PBEsol on r2SCAN+rVV10 geometries run on TiN/o-Hf₀.₅Zr₀.₅O₂/TiN stack in short circuit ((001)-oriented Pca2_1 film, Ti-terminated (111) electrodes), 8 cation planes thick, ordered alloy, rock-salt TiN strained to fit the film, abrupt single-domain model, polarization counted from cubic fluorite, with 1/6 O removed for each outermost cation at its top interface, polarized away from the top interface (remark: not checked against measurements; the film became distorted at an interface) finished: out-of-plane electric field in the film (negative when opposite to the polarization) = -1.4 MV/cm
TASK on r2SCAN+rVV10 geometries run on a shorted capacitor of polar (Pca21) HfO2 (001) between N-ended WN(0001) electrodes, 8 cation planes thick, NiAs-type WN strained to fit the film, abrupt single-domain model, polarization counted from cubic fluorite (remark: not checked against measurements; the electrode is strained by up to 6.7%; an electrode reconstructed) finished: out-of-plane electric field in the film (negative when opposite to the polarization) = 16.5 MV/cm
LDA on r2SCAN+rVV10 geometries run on VN/o-HfO₂/VN stack in short circuit ((001)-oriented Pca2_1 film, V-terminated (111) electrodes), tFE = 8 cation layers, B1-VN strained to the FE lattice, abrupt monodomain model, P vs. cubic fluorite (remark: not checked against measurements) finished: out-of-plane electric field in the film (negative when opposite to the polarization) = 1.8 MV/cm
LDA on r2SCAN+rVV10 geometries run on ferroelectric o-phase (Pca21) Hf₀.₅Zr₀.₅O₂ (111) layer between two grounded Ru (0001) contacts, single-domain ordered-alloy slab with 6 cation planes, hexagonal close-packed ruthenium strained to match it, abrupt contacts, P = 0 for cubic fluorite (remark: not checked against measurements) finished: out-of-plane electric field in the film (negative when opposite to the polarization) = 1.2 MV/cm
TASK on r2SCAN+rVV10 geometries run on shorted ferroelectric capacitor whose RuO₂(110) electrodes meet the P4mm BaTiO₃(001) film with their O planes, 11 cation planes thick, ending in TiO2, rutile RuO2 strained to fit the film, abrupt single-domain model (remark: not checked against measurements; sensitive to spin) finished: out-of-plane electric field in the film (negative when opposite to the polarization) = 0.0 MV/cm
r2SCAN+rVV10 run on shorted SrRuO₃(001)/PbTiO₃(001)/SrRuO₃(001) MFM stack (tetragonal P4mm ferroelectric, SrO electrode termination), 17 cation planes thick, ending in TiO2, cubic perovskite SrRuO3 strained to fit the film, abrupt single-domain model, with Sn in place of all the outermost cations at its top interface, polarized toward the top interface (remark: not checked against measurements; sensitive to spin; a band edge is near the Fermi level in r2SCAN+rVV10, so carriers may spill into the film) finished: out-of-plane electric field in the film (negative when opposite to the polarization) = -4.0 MV/cm
PBEsol on r2SCAN+rVV10 geometries run on a shorted capacitor of tetragonal (P4mm) BaTiO3 (001) between RuO2-ended SrRuO3(001) electrodes, 17 cation planes thick, ending in BaO, cubic perovskite SrRuO3 strained to fit the film, abrupt single-domain model (remark: not checked against measurements; sensitive to spin; a band edge may be pinned at the Fermi level) finished: out-of-plane electric field in the film (negative when opposite to the polarization) = -2.1 MV/cm
LDA on r2SCAN+rVV10 geometries run on wurtzite Al₀.₇₅Sc₀.₂₅N(0001) capacitor with short-circuited Cu(111) electrodes, single-domain ordered-alloy slab with 8 cation planes, minority cations forming zigzag chains, fcc copper strained to fit the slab, atomically abrupt interfaces (remark: not checked against measurements) finished: out-of-plane electric field in the film (negative when opposite to the polarization) = 0.1 MV/cm
PBEsol on r2SCAN+rVV10 geometries run on Pt(001)/P4mm-PbZr₀.₅Ti₀.₅O₃(001)/Pt(001) junction in short circuit, 17 cation planes thick, ending in PbO, ordered alloy, fcc Pt strained to fit the film, abrupt single-domain model (remark: not checked against measurements) finished: out-of-plane electric field in the film (negative when opposite to the polarization) = -1.3 MV/cm
r2SCAN+rVV10 run on wurtzite GaN(0001) capacitor with short-circuited Ir(111) electrodes, 8 cation layers thick, fcc Ir strained to match the film, abrupt interfaces, single domain (remark: not checked against measurements) finished: out-of-plane electric field in the film (negative when opposite to the polarization) = 3.1 MV/cm
LDA on r2SCAN+rVV10 geometries run on short-circuited TiN(111)/AlN(0001)/TiN(111) capacitor with a wurtzite film and N-terminated electrodes, monodomain ferroelectric 8 cation layers thick, rocksalt-structured TiN strained to be commensurate with it, sharp interfaces (remark: not checked against measurements; an electrode reconstructed; sensitive to the k-mesh) finished: out-of-plane electric field in the film (negative when opposite to the polarization) = 2.1 MV/cm
r2SCAN+rVV10 run on w-AlN(0001) capacitor with SrO-terminated SrMoO₃(001) electrodes under short-circuit boundary conditions, 8 cation planes thick, cubic perovskite SrMoO3 strained to fit the film, single domain (remark: not checked against measurements; an electrode reconstructed; an interface reacted; sensitive to spin) finished: out-of-plane electric field in the film (negative when opposite to the polarization) = -20.7 MV/cm
r2SCAN+rVV10 run on (001)-oriented ferroelectric BaTiO₃ film (P4mm) sandwiched between short-circuited cobalt-terminated CoAl(001) electrodes, 16 cation planes thick, ending in TiO2 below and BaO above, CsCl-type CoAl strained to fit the film, abrupt single-domain model, polarized toward the top interface (remark: not checked against measurements; carriers spilled into the film in r2SCAN+rVV10, so barriers and fields reflect a pinned band edge, not the interface) finished: out-of-plane electric field in the film (negative when opposite to the polarization) = -2.3 MV/cm
LDA on r2SCAN+rVV10 geometries run on ferroelectric o-phase (Pca21) HfO₂ (001) layer between two grounded Rh (111) contacts, 8 cation layers thick, fcc Rh strained to match the film, abrupt interfaces, single domain, polarization referenced to cubic fluorite (remark: not checked against measurements; the electrode is strained by up to 5.8%) finished: out-of-plane electric field in the film (negative when opposite to the polarization) = 2.1 MV/cm
PBEsol on r2SCAN+rVV10 geometries run on wurtzite AlN(0001) capacitor with short-circuited Pt(111) electrodes, 8 cation layers thick, fcc Pt strained to match the film, abrupt interfaces, single domain (remark: not checked against measurements; an electrode reconstructed) finished: out-of-plane electric field in the film (negative when opposite to the polarization) = -0.2 MV/cm
r2SCAN+rVV10 run on w-Al₀.₆₇Sc₀.₃₃N(0001) capacitor with RuO₂-terminated SrRuO₃(001) electrodes under short-circuit boundary conditions, 8 cation planes thick, ordered alloy with zigzag chains of the rarer cation, cubic perovskite SrRuO3 strained to fit the film, single domain (remark: not checked against measurements; the electrode is strained by up to 6.2%; an electrode reconstructed; an interface reacted; a band edge is near the Fermi level in r2SCAN+rVV10, so carriers may spill into the film) finished: out-of-plane electric field in the film (negative when opposite to the polarization) = -7.7 MV/cm